Calculated properties

Calculations on the (11-20) TaZn2 Laves phase surface with BEEF-vdW, on RPBE's structures yield a BEEF-vdW-computed energy of adsorption for OH of -2.03 eV, a Cl adsorption energy (BEEF-vdW) of -2.43 eV and a BEEF-vdW adsorption energy of Cl relative to that of OH of -0.40 eV.
Calculations on the (100) RhIr2S4 surface (C2/m, monoclinic) (slab: large) with BEEF-vdW, on RPBE's structures yield a BEEF-vdW-computed energy of adsorption for OH of 0.46 eV, a BEEF-vdW-computed energy of adsorption for OOH of 3.63 eV and an E_ads(OH) − E_ads(OOH) (BEEF-vdW) of -3.17 eV.
With BEEF-vdW, on RPBE's structures, we obtain for the (100) surface of Pt2AgAu3 (Amm2) (slab: large) a BEEF-vdW-computed energy of adsorption for OH of 1.01 eV, a BEEF-vdW-computed energy of adsorption for OOH of 3.92 eV and an E_ads(OH) − E_ads(OOH) (BEEF-vdW) of -2.90 eV.